{"compound": "InGaZnO4 (amorphous, low density, 4.75 g/cm³)", "system": "interstitial H (charge 0; as H on metal; nearest metals In at 2.3 Å, In at 2.5 Å, In at 2.6 Å, Ga at 2.7 Å and In at 2.8 Å)", "method": "r2SCAN meta-GGA", "remark": "not checked against measurements; a learned potential made the glass; the structure isn't a minimum in HSE06; this form is never the stable one in HSE06", "square root of the second central moment of the full EPR spectrum due to In, Ga and H hyperfine interactions [mT]": 35.9, "square root of the second central moment of the full EPR spectrum due to In, Ga and H hyperfine interactions without the nucleus contributing most [mT]": 27.9, "normalized participation ratio of the spin density (~170-atom cell)": 0.026}
{"compound": "isolated neutral Na–Mn diatomic system", "system": "lowest electronic state found, relative to the separate atoms", "method": "scalar-relativistic CCSD(T)", "remark": "not checked against measurements", "pair potential V(r) at r = 1 Å [eV]": 56.34, "pair potential V(r) at r = 1.1 Å [eV]": 37.14, "pair potential V(r) at r = 1.2 Å [eV]": 24.74, "pair potential V(r) at r = 1.3 Å [eV]": 16.82, "pair potential V(r) at r = 1.4 Å [eV]": 11.68, "pair potential V(r) at r = 1.5 Å [eV]": 8.689}
{"compound": "Σ5 (310)[001] symmetric tilt grain boundary in rock-salt ZrN", "method": "RPBE", "remark": "not checked against measurements", "ideal work of separation [J m⁻²]": 1.49}
{"compound": "wurtzite CdS", "space_group": "P63mc", "system": "B on Cd's site, in the growth that favours it most, with chemical potentials relative to the elements of -0.25 eV for B and -0.84 eV for Cd", "method": "r2SCAN+rVV10 with HSE06 band edges", "remark": "not checked against measurements", "defect formation energy ΔHD,q (q = +1, EF = EV) [eV]": -0.10, "defect formation energy ΔHD,q (q = -1, EF = EV) [eV]": 5.09, "midgap formation energy [eV]": 1.02}
{"compound": "gas-phase dissociative ionization e⁻ + WO(NMe2) → WO + NMe2⁺ + 2 e⁻", "method": "PBE0-D3(BJ)//ωB97X-D3(BJ)", "remark": "not checked against measurements; a ground state's spin is unsure; the ion is taken intact, though it has a lower isomer", "0 K thermochemical threshold energy [eV]": 12.39}
{"compound": "L10 TiAl(111) under a thin melt-quenched Al2O3 layer", "system": "layer of 49 atoms per nm², mean of 2 samples, 111 Å² surface cell", "method": "LAK + Boltzmann transport", "remark": "the same calculation in r2SCAN missed its lab check on pure metals; a learned potential made the layer", "1 - p (0 for a specular surface)": 0.899, "dρ/d(1/t) per surface in the thick-film limit, averaged over transport directions [μΩ cm nm]": 16.39, "thickness-normalised excess resistivity Δρ·d for one surface of a thick film, current in the [1-10] direction [μΩ cm nm]": 11.91, "thickness-normalised excess resistivity Δρ·d for one surface of a thick film, current in the [11-2] direction [μΩ cm nm]": 20.85}
{"compound": "gas-phase ion-pair formation e⁻ + AlCl(NEtMe) → Al(NEtMe)⁺ + Cl⁻ + e⁻", "method": "PBE0-D3(BJ)//ωB97X-D3(BJ)", "remark": "not checked against measurements", "0 K thermochemical threshold energy [eV]": 7.51}
{"compound": "Ga-Zn-O in the amorphous phase (Ga:Zn at. ratio 2:1)", "system": "Ga atom (bonded to 4 O at 1.80 to 2.00 Å), defect-free, quenched sample 2", "method": "r2SCAN meta-GGA", "remark": "such values missed their lab check; a learned potential made the glass", "⁷¹Ga quadrupole coupling C_Q (eQV_zz/h) [MHz]": 23.3, "quadrupolar asymmetry": 0.49}
{"compound": "addition MoO2F2(g) + HCl(g) → MoO(OH)ClF2(g)", "method": "PBE0-D3(BJ)//ωB97X-D3(BJ)", "remark": "not checked against measurements", "enthalpy of reaction at 298 K [kJ/mol]": -29.0}
{"compound": "C", "space_group": "Fd-3m, #227", "system": "N at an interstitial site (N_i), in its lowest form at each charge", "method": "HSE06 hybrid DFT", "P_min (q = 0), lowest principal value of the elastic dipole tensor Pij (P > 0 for expansion) [eV]": 11.8, "intermediate eigenvalue of the elastic dipole tensor in charge state 0 (positive for lattice expansion) [eV]": 13.8, "largest principal value of the elastic dipole tensor in charge state 0 (positive for lattice expansion) [eV]": 59.7}
{"compound": "isolated neutral S–Ge diatomic system", "system": "lowest electronic state found, head-on collision, by centre-of-mass energy", "method": "scalar-relativistic Hartree-Fock", "remark": "not checked against measurements", "minimum internuclear distance at a collision energy of 1 eV [angstrom]": 1.611, "minimum internuclear distance at a collision energy of 3 eV [angstrom]": 1.551, "minimum internuclear distance at a collision energy of 10 eV [angstrom]": 1.419, "minimum internuclear distance at a collision energy of 30 eV [angstrom]": 1.226, "minimum internuclear distance at a collision energy of 100 eV [angstrom]": 0.950, "minimum internuclear distance at a collision energy of 300 eV [angstrom]": 0.712}
{"compound": "Ru", "space_group": "P6_3/mmc, #194", "system": "brittle cleavage on a (0001) plane containing an interstitial carbon layer, 3.95 C per nm² or 1 per 4 primitive cells of the plane, neutral cell, cut between atomic planes 2.13 Å apart, with C in the crystal before cleaving", "method": "r2SCAN meta-GGA", "net Bader charge of carbon [e]": -0.87, "shortest C-Ru interatomic distance [angstrom]": 2.01, "sheet-normal dilatation [angstrom]": 0.15}